Relaxed structures from a DFT study of Au on B's site at the As core of the 90° Shockley partial in BAs (F-43m)

They can include metastable forms and reference structures, such as a clean host or a free molecule. Learned potentials proposed many of the starting structures, and made any amorphous part.

The defect in the dipole's cell (As288AuB287), relaxed in r2SCAN:
576
Lattice="16.5858 -16.6472 0.0114 18.557 16.6472 -0.0169 0 0 13.5337" pbc="T T T"
As 17.327 -14.204 0.035
B 19.24 -13.499 0.032
As 13.29 -11.426 0.02
As 19.148 -11.429 0.021
B 15.241 -10.732 0.021
B 21.065 -10.716 0.015
As 9.286 -8.659 0.01
As 21.029 -8.667 0.011
As 15.203 -8.648 0.017
B 17.159 -7.967 0.016
As 22.961 -5.958 0
As 17.174 -5.89 0.017
B 24.903 -5.339 0.008
B 7.258 -5.165 0.011
B 13.264 -5.167 0.012
B 19.134 -5.211 0.014
As 24.901 -3.324 0.001
As 30.599 -3.182 0.022
As 7.189 -3.071 0.007
As 13.342 -3.079 0.013
As 19.21 -3.137 0.018
B 21.173 -2.466 0.014
B 3.211 -2.427 0.032
B 15.355 -2.412 0.016
As 21.352 -0.385 0.03
As 32.286 -0.361 0.039
As 15.577 -0.336 0.028
B 23.334 0.26 0.035
B 17.562 0.351 0.016
As 23.767 2.339 0.01
As 17.802 2.424 0.015
As 29.986 2.415 0.022
As 6.49 2.488 0.011
As 12.07 2.552 0.025
B 19.795 3.114 0.015
B 31.935 3.137 0.012
B 14.007 3.177 0.012
As 14.083 5.229 0.008
As 19.9 5.192 0.011
B 16.026 5.906 0.009
B 21.884 5.87 0.012
B 27.855 5.868 -0.004
As 16.054 7.969 0.008
As 21.911 7.961 0.008
B 12.187 8.644 0.006
B 17.995 8.663 0.007
B 23.879 8.658 0.005
As 12.168 10.691 0.009
As 17.971 10.737 0.008
As 23.859 10.757 0.004
B 14.085 11.4 0.006
B 19.911 11.434 0.008
As 19.83 13.511 0.013
B 15.911 14.194 0.014
As 2.99 -0.336 0.08
B 30.292 0.323 0.067
B 0.996 0.356 0.057
B 6.741 0.393 0.085
B 11.608 0.569 0.297
B 9.953 0.563 0.994
As 9.327 2.541 1.532
As 10.304 -2.998 1.595
B 7.363 5.955 1.647
As 14.402 -14.205 1.721
B 16.331 -13.5 1.722
As 16.234 -11.426 1.714
As 22.037 -11.403 1.697
B 12.285 -10.729 1.71
B 18.17 -10.736 1.712
As 18.13 -8.665 1.708
As 23.927 -8.66 1.68
As 12.253 -8.634 1.701
B 8.294 -7.956 1.707
B 20.07 -7.979 1.705
B 25.873 -8.016 1.694
B 14.221 -7.949 1.71
As 25.862 -5.987 1.699
As 14.233 -5.86 1.711
As 20.078 -5.917 1.705
As 8.29 -5.829 1.698
B 22.023 -5.258 1.698
B 27.768 -5.258 1.703
B 16.211 -5.189 1.711
B 10.28 -5.118 1.654
As 22.076 -3.2 1.703
As 27.716 -3.186 1.706
As 4.239 -3.1 1.723
As 16.29 -3.109 1.716
B 24.021 -2.584 1.704
B 29.625 -2.501 1.709
B 6.197 -2.364 1.733
B 12.385 -2.35 1.688
B 18.274 -2.429 1.712
As 24.183 -0.536 1.705
As 29.314 -0.454 1.71
As 18.457 -0.352 1.721
Au 26.639 0.071 1.704
B 20.438 0.334 1.712
B 14.697 0.365 1.733
B 33.223 0.353 1.713
As 14.907 2.443 1.706
As 20.747 2.404 1.705
As 3.638 2.453 1.716
As 26.912 2.528 1.696
B 16.869 3.126 1.708
B 22.794 3.064 1.702
B 28.932 3.116 1.7
B 5.517 3.189 1.694
B 11.182 3.299 1.687
As 16.972 5.201 1.701
As 22.87 5.16 1.699
As 28.879 5.206 1.695
As 11.207 5.306 1.691
B 24.872 5.831 1.697
B 13.145 5.934 1.695
B 18.935 5.891 1.701
As 13.157 7.976 1.694
As 18.968 7.969 1.699
As 24.882 7.958 1.693
B 15.087 8.662 1.697
B 20.928 8.662 1.698
As 15.061 10.724 1.696
As 20.908 10.748 1.699
B 16.985 11.426 1.697
B 22.862 11.459 1.698
As 16.901 13.499 1.698
B 18.819 14.203 1.7
As 18.608 16.296 1.71
As 12.732 -0.277 1.771
B 3.963 0.374 1.781
As 6.029 -0.265 1.875
As 9.85 -0.23 3.031
B 9.398 -2.297 3.296
B 8.352 3.269 3.254
As 8.331 5.294 3.318
As 17.326 -14.203 3.415
B 19.239 -13.495 3.415
As 13.29 -11.428 3.402
As 19.147 -11.429 3.404
B 15.242 -10.734 3.406
B 21.068 -10.73 3.397
As 9.285 -8.66 3.4
As 15.204 -8.651 3.401
As 21.031 -8.674 3.394
B 17.16 -7.969 3.4
B 22.963 -7.999 3.38
B 11.255 -7.938 3.39
As 22.96 -5.961 3.39
As 17.175 -5.892 3.4
As 11.259 -5.82 3.374
B 24.902 -5.344 3.392
B 13.253 -5.152 3.403
B 19.134 -5.211 3.398
B 7.307 -5.107 3.4
As 24.901 -3.328 3.404
As 30.601 -3.182 3.393
As 13.309 -3.056 3.413
As 19.212 -3.137 3.399
As 7.295 -2.968 3.396
B 21.174 -2.466 3.395
B 3.192 -2.431 3.407
B 15.337 -2.405 3.413
As 21.354 -0.386 3.387
As 32.29 -0.361 3.387
As 2.963 -0.339 3.426
B 23.333 0.257 3.375
B 30.295 0.322 3.353
B 0.983 0.356 3.411
B 11.792 0.396 3.448
B 17.548 0.352 3.429
As 23.767 2.336 3.393
As 17.802 2.426 3.402
As 29.986 2.413 3.381
As 12.034 2.484 3.376
As 6.468 2.553 3.399
B 25.88 3.022 3.413
B 13.983 3.141 3.394
B 19.796 3.115 3.395
B 31.935 3.136 3.391
As 25.859 5.148 3.417
As 14.07 5.209 3.385
As 19.902 5.195 3.391
B 16.018 5.893 3.391
B 21.889 5.876 3.387
B 27.855 5.867 3.393
B 10.253 5.96 3.376
As 10.25 7.986 3.382
As 16.048 7.962 3.387
As 21.919 7.971 3.387
B 12.188 8.65 3.378
B 17.991 8.657 3.39
B 23.893 8.676 3.385
As 12.169 10.695 3.377
As 17.966 10.733 3.388
As 23.886 10.789 3.383
B 14.087 11.401 3.387
B 19.905 11.43 3.389
As 19.82 13.507 3.389
B 15.914 14.194 3.383
B 26.792 -2.627 3.512
As 15.548 -0.33 3.453
B 6.922 0.558 3.696
As 26.455 -0.654 3.967
B 8.568 0.553 4.406
As 9.194 2.519 4.933
As 10.291 -2.997 5.045
As 24.201 -0.591 5
B 7.37 5.944 5.034
As 14.395 -14.212 5.105
B 16.327 -13.505 5.107
As 16.232 -11.43 5.1
As 22.035 -11.395 5.096
B 12.285 -10.739 5.094
B 18.168 -10.738 5.097
As 18.129 -8.667 5.093
As 23.932 -8.664 5.067
As 12.253 -8.643 5.084
B 8.29 -7.956 5.092
B 14.221 -7.953 5.091
B 20.068 -7.981 5.088
B 25.872 -8.005 5.085
As 25.87 -5.977 5.091
As 14.236 -5.866 5.089
As 20.077 -5.921 5.089
As 8.289 -5.834 5.089
B 22.017 -5.259 5.083
B 27.812 -5.34 5.103
B 16.216 -5.192 5.092
B 10.273 -5.118 5.07
As 27.798 -3.32 5.124
As 22.061 -3.211 5.089
As 4.219 -3.117 5.09
As 16.302 -3.114 5.095
B 23.989 -2.609 5.084
B 29.647 -2.503 5.09
B 6.157 -2.367 5.087
B 18.288 -2.428 5.094
B 12.337 -2.345 5.126
As 18.496 -0.352 5.102
As 29.495 -0.396 5.078
B 20.477 0.338 5.089
B 33.22 0.348 5.089
B 3.843 0.371 5.131
As 14.892 2.442 5.096
As 20.75 2.411 5.082
As 27 2.353 5.116
As 3.634 2.459 5.096
B 16.866 3.122 5.091
B 22.78 3.079 5.07
B 28.966 3.097 5.093
B 5.521 3.208 5.096
B 11.133 3.174 5.062
As 11.18 5.234 5.062
As 16.97 5.199 5.084
As 22.863 5.173 5.078
As 28.884 5.187 5.082
B 13.125 5.899 5.073
B 18.935 5.886 5.084
B 24.854 5.871 5.085
As 13.147 7.952 5.068
As 18.967 7.965 5.081
As 24.874 7.976 5.08
B 15.083 8.645 5.076
B 20.926 8.655 5.08
As 15.063 10.707 5.072
As 20.903 10.74 5.078
B 16.985 11.423 5.078
B 22.855 11.446 5.076
As 16.906 13.498 5.076
B 18.826 14.203 5.082
As 18.625 16.297 5.09
As 5.794 -0.284 5.178
As 12.5 -0.256 5.249
B 14.58 0.373 5.157
B 27.554 0.315 5.267
As 8.671 -0.262 6.411
B 9.137 -2.327 6.671
As 23.762 2.363 6.745
B 8.347 3.249 6.665
As 8.322 5.277 6.72
As 17.33 -14.203 6.8
B 19.242 -13.497 6.798
As 13.287 -11.438 6.789
As 19.152 -11.426 6.789
B 15.238 -10.735 6.791
B 21.068 -10.71 6.783
As 9.284 -8.67 6.783
As 15.202 -8.652 6.786
As 21.036 -8.658 6.779
B 11.256 -7.955 6.772
B 17.159 -7.965 6.785
B 22.971 -7.979 6.763
As 17.177 -5.888 6.786
As 22.979 -5.934 6.771
As 11.271 -5.845 6.755
B 24.921 -5.288 6.781
B 7.255 -5.164 6.779
B 13.262 -5.169 6.78
B 19.139 -5.205 6.783
As 24.954 -3.245 6.782
As 30.632 -3.207 6.77
As 7.187 -3.071 6.774
As 13.342 -3.081 6.782
As 19.22 -3.129 6.787
B 26.886 -2.618 6.803
B 21.187 -2.455 6.78
B 3.209 -2.428 6.796
B 15.356 -2.412 6.785
As 21.424 -0.38 6.756
As 32.326 -0.369 6.795
As 2.989 -0.336 6.843
As 15.585 -0.337 6.802
B 23.448 0.292 6.752
B 30.363 0.298 6.792
B 0.996 0.355 6.817
B 17.578 0.351 6.791
As 17.809 2.424 6.783
As 29.997 2.375 6.788
As 6.489 2.486 6.778
As 12.07 2.552 6.792
B 25.836 3.027 6.752
B 19.803 3.111 6.78
B 31.938 3.128 6.787
B 14.006 3.178 6.778
As 25.853 5.144 6.759
As 14.083 5.229 6.771
As 19.901 5.19 6.777
B 10.251 5.936 6.753
B 16.026 5.906 6.774
B 21.884 5.866 6.775
B 27.846 5.852 6.768
As 10.252 7.969 6.758
As 16.054 7.969 6.771
As 21.91 7.959 6.773
B 12.198 8.612 6.767
B 17.995 8.662 6.772
B 23.876 8.662 6.773
As 12.191 10.642 6.769
As 17.972 10.736 6.771
As 23.857 10.76 6.77
B 14.1 11.38 6.763
B 19.911 11.433 6.772
As 19.83 13.511 6.775
B 15.934 14.185 6.772
B 6.739 0.392 6.851
As 27.175 -0.608 6.975
B 11.607 0.569 7.065
B 9.952 0.562 7.761
As 9.327 2.539 8.299
As 23.93 -8.659 8.447
B 10.279 -5.117 8.42
As 10.304 -2.998 8.361
B 7.363 5.957 8.414
As 14.414 -14.211 8.487
B 16.338 -13.499 8.489
As 16.238 -11.425 8.481
As 22.039 -11.402 8.464
B 12.259 -10.777 8.477
B 18.173 -10.731 8.479
As 12.237 -8.664 8.469
As 18.137 -8.658 8.475
B 8.292 -7.954 8.473
B 14.211 -7.964 8.477
B 20.078 -7.965 8.472
B 25.871 -8.014 8.461
As 25.869 -5.985 8.466
As 14.229 -5.869 8.477
As 20.095 -5.899 8.472
As 8.29 -5.83 8.465
B 27.81 -5.366 8.472
B 16.21 -5.191 8.478
B 22.044 -5.223 8.465
As 27.811 -3.355 8.471
As 22.117 -3.154 8.469
As 4.236 -3.099 8.49
As 16.294 -3.11 8.483
B 29.692 -2.58 8.474
B 24.071 -2.498 8.469
B 6.194 -2.363 8.5
B 18.283 -2.427 8.479
B 12.385 -2.349 8.455
As 29.448 -0.544 8.475
As 18.504 -0.354 8.487
As 24.282 -0.421 8.471
As 12.733 -0.277 8.538
B 20.523 0.335 8.478
B 26.205 0.279 8.467
B 33.243 0.348 8.48
B 3.96 0.374 8.548
B 14.698 0.368 8.499
As 26.749 2.314 8.466
As 14.909 2.445 8.473
As 20.765 2.407 8.472
As 3.638 2.453 8.483
B 28.883 2.976 8.467
B 16.873 3.128 8.475
B 22.801 3.065 8.469
B 5.517 3.19 8.461
B 11.181 3.297 8.454
As 28.834 5.121 8.462
As 16.972 5.202 8.468
As 22.87 5.162 8.466
As 11.209 5.302 8.458
B 24.866 5.845 8.464
B 13.149 5.923 8.463
B 18.935 5.89 8.468
As 13.165 7.958 8.461
As 18.967 7.969 8.466
As 24.878 7.964 8.46
B 15.092 8.657 8.464
B 20.926 8.661 8.465
As 15.071 10.715 8.463
As 20.906 10.747 8.466
B 16.992 11.422 8.464
B 22.859 11.461 8.464
As 16.913 13.492 8.465
B 18.826 14.201 8.467
As 18.62 16.295 8.477
As 6.027 -0.266 8.642
As 9.849 -0.231 9.797
As 27.183 -0.604 9.957
B 8.351 3.268 10.02
B 22.972 -7.981 10.144
As 11.257 -5.825 10.138
B 26.886 -2.614 10.14
B 9.398 -2.295 10.062
As 29.998 2.373 10.148
As 12.034 2.483 10.142
As 8.331 5.291 10.083
B 10.253 5.956 10.141
As 10.253 7.98 10.146
B 23.891 8.682 10.15
As 17.33 -14.202 10.183
B 19.241 -13.492 10.182
As 13.288 -11.441 10.167
As 19.151 -11.425 10.17
B 15.239 -10.737 10.17
B 21.072 -10.723 10.162
As 9.283 -8.67 10.161
As 15.204 -8.655 10.166
As 21.039 -8.664 10.16
B 17.16 -7.967 10.165
B 11.251 -7.943 10.154
As 17.179 -5.89 10.165
As 22.979 -5.934 10.153
B 24.922 -5.288 10.153
B 13.251 -5.154 10.168
B 19.14 -5.204 10.163
B 7.306 -5.104 10.165
As 24.954 -3.243 10.156
As 30.634 -3.205 10.179
As 13.31 -3.058 10.178
As 19.223 -3.129 10.163
As 7.294 -2.967 10.163
B 21.19 -2.454 10.162
B 3.191 -2.431 10.177
B 15.338 -2.404 10.178
As 21.427 -0.379 10.193
As 32.33 -0.369 10.165
As 2.962 -0.339 10.197
As 15.557 -0.33 10.214
B 23.45 0.294 10.191
B 30.369 0.296 10.161
B 0.983 0.356 10.184
B 11.791 0.397 10.214
B 17.565 0.353 10.188
As 17.808 2.426 10.167
As 23.762 2.364 10.192
As 6.467 2.552 10.166
B 25.836 3.028 10.18
B 13.983 3.141 10.162
B 19.805 3.112 10.164
B 31.939 3.126 10.15
As 25.853 5.144 10.166
As 14.071 5.208 10.157
As 19.903 5.193 10.158
B 16.018 5.894 10.16
B 21.889 5.873 10.158
B 27.846 5.852 10.154
As 16.048 7.962 10.158
As 21.918 7.97 10.155
B 12.2 8.619 10.152
B 17.991 8.657 10.159
As 12.193 10.647 10.151
As 17.967 10.732 10.159
As 23.884 10.792 10.15
B 14.101 11.383 10.163
B 19.905 11.429 10.158
As 19.819 13.507 10.16
B 15.937 14.186 10.159
B 6.921 0.558 10.463
B 8.567 0.553 11.171
B 27.557 0.317 11.671
As 9.194 2.52 11.7
As 23.933 -8.663 11.83
As 12.254 -8.642 11.846
B 25.872 -8.004 11.842
As 25.87 -5.975 11.843
B 22.018 -5.258 11.847
B 27.812 -5.337 11.841
B 10.273 -5.118 11.834
As 27.797 -3.315 11.821
As 22.062 -3.21 11.85
As 10.291 -2.996 11.81
As 27 2.356 11.816
B 28.967 3.097 11.84
B 11.132 3.174 11.829
As 11.18 5.235 11.83
As 28.885 5.187 11.84
B 7.37 5.945 11.798
B 13.125 5.899 11.848
B 24.854 5.874 11.84
As 13.147 7.952 11.849
As 18.968 7.965 11.849
As 24.874 7.978 11.841
B 20.926 8.656 11.848
As 20.904 10.741 11.847
B 22.855 11.446 11.844
As 14.396 -14.212 11.872
B 16.328 -13.505 11.873
As 16.233 -11.43 11.864
As 22.035 -11.394 11.861
B 12.286 -10.739 11.855
B 18.169 -10.737 11.862
As 18.129 -8.666 11.857
B 8.29 -7.955 11.852
B 14.221 -7.953 11.856
B 20.068 -7.98 11.852
As 14.237 -5.865 11.853
As 20.077 -5.92 11.853
As 8.289 -5.834 11.852
B 16.216 -5.191 11.856
As 4.219 -3.117 11.859
As 16.303 -3.113 11.858
B 23.99 -2.606 11.856
B 29.647 -2.501 11.859
B 6.156 -2.367 11.854
B 18.289 -2.427 11.856
B 12.337 -2.345 11.89
As 24.2 -0.589 11.942
As 18.497 -0.352 11.864
As 29.497 -0.394 11.872
As 5.794 -0.284 11.946
B 20.479 0.339 11.862
B 33.221 0.348 11.879
B 3.843 0.371 11.9
B 14.58 0.373 11.918
As 14.893 2.442 11.862
As 20.75 2.411 11.86
As 3.634 2.46 11.863
B 16.866 3.122 11.856
B 22.78 3.08 11.868
B 5.521 3.209 11.862
As 16.97 5.199 11.852
As 22.863 5.174 11.854
B 18.935 5.886 11.851
B 15.083 8.646 11.852
As 15.062 10.708 11.854
B 16.985 11.423 11.853
As 16.906 13.498 11.857
B 18.826 14.203 11.858
As 18.625 16.297 11.87
As 12.501 -0.255 12.012
As 26.455 -0.644 12.968
As 8.672 -0.261 13.177
B 26.79 -2.618 13.434
B 9.139 -2.328 13.438
B 8.348 3.25 13.431
B 22.963 -7.995 13.526
B 11.261 -7.948 13.536
As 11.272 -5.84 13.519
B 25.881 3.029 13.519
As 25.859 5.152 13.507
As 8.322 5.28 13.486
B 10.251 5.941 13.518
As 10.249 7.976 13.522
